{"formula": "WTeO6", "sg": "R-3", "xc": "GW (G₀W₀@HSE06)", "calculated smallest direct gap [eV]": 4.414}
{"formula": "Sr3Sc2O6", "sg": "I4/mmm", "xc": "PBEsol", "incompressibility [GPa]": 112}
{"formula": "Ga3PAsSb", "sg": "Imm2", "xc": "PBEsol", "E_f [eV/atom]": -0.2}
{"formula": "RuPb", "sg": "Pm-3m", "xc": "HSE06", "remark": "without LO-TO splitting", "highest-frequency Γ mode without LO–TO splitting [cm^-1]": 138}
{"formula": "Ta2Al3In", "sg": "Fmmm", "xc": "PBEsol", "average volume per atom [Å³ per atom]": 22}
{"formula": "C15 TaV2", "xc": "LDA", "calculated E_g [eV]": 0.0, "expt.": "band gap 0 eV (C-15, a metal, no gap)"}
{"formula": "HfNbCu", "sg": "P4/nmm", "xc": "PBEsol", "remark": "without LO-TO splitting", "highest-frequency Γ mode without LO–TO splitting [cm^-1]": 223}
{"formula": "HfZr2TiO8", "sg": "Cmm2", "xc": "r2SCAN", "Debye temperature from elastic wave velocities [K]": 603.5}